otherwise H-covered Si(001)-2×1, band of the bend of GeH bonded to Ge and two Si (2 modes per cell) at the reacting site after the step SnH4(g) → SnH3* + H* (at the two atoms of one dimer (bare Ge and bare Ge)), 2.4 nm² cell
functional: DFT-PBEsol
remark: not checked against measurements; the product may have lower forms
integrated IR absorption intensity per cell, polarised along the surface normal: 0.7 km/mol

low-cristobalite SiO2(101) (single-silanol coverage: 4.9 nm⁻²), band of the symmetric N-C stretch of CH3 bonded to N (mixed with the rock of CH3 bonded to N; 2 modes per cell) at the reacting site before the step O-Hf(C5H5)(NMe2)2* → O-HfH(C5H5)(NMe2)* + MeN=CH2 (earlier: HfCp(NMe2)3 binds at O-H and loses NMe2 as HNMe2), lateral cell size 1.6 nm²
functional: DFT-PBEsol
remark: not checked against measurements
integrated IR absorption intensity per cell, polarised along the surface normal: 31 km/mol